DFT results

Crystal; Space group; System; Theory; Density of states within about 0.2 eV of the Fermi level [states/eV per atom]; Mean Fermi velocity [10⁵ m/s]
LuIr; P6₃/mmc; uniaxial strain ε = -2.4% along [0001]; LDA; 0.977; 3.914